Simulation summary

When a Cr substitutional on Ga (Cr$_{\mathrm{Ga}}$) in wurtzite GaN (charge 0, spin 3/2, about C1 symmetry, nucleus: Ga with 4 N at 1.95 Å, 3.2 Å from the atom with the most spin) is calculated with r²SCAN on HSE06 geometries, the C$_Q$(⁶⁹Ga) is -1.81 MHz and the net spin within the atom's Voronoi cell is 0.011 electrons.